Calculated properties

DFT-HSE06 run on O vacancy near the interface of orthorhombic Hf₀.₅Zr₀.₅O₂(100) on amorphous SiO₂, orthorhombic Hf₀.₅Zr₀.₅O₂ side, distance to interface 1 = 0.7 Å (remark: one site in one model; a lower state of another sort isn't counted; this method missed its lab check) finished: CTL (+2/+1) relative to the o-Hf₀.₅Zr₀.₅O₂ VBM = 4.43 eV
rev-vdW-DF2 run on reaction Si2Cl6* → 2 SiCl3* on Si/Ti-terminated C54-TiSi2(131) (axes a < b < c) (remark: not checked against measurements) finished: ΔE of reaction with adsorbates at infinite separation = -3.04 eV